Simulation summary

Compound & Symmetry & System & Theory & Mean distance to the nearest neighbour [Å] & Shortest distance from Te to its first shell of neighbours [Å] & Longest distance from Te to its first shell of neighbours [Å] \\
\hline
triclinic C$_{8}$H$_{6}$N$_{2}$O$_{2}$Te$_{4}$ & P$\bar{1}$, triclinic & +3% biaxial (010) strain at constant perpendicular cell length & r2SCAN+D3(BJ) & 1.363 & 2.033 & 2.094 \\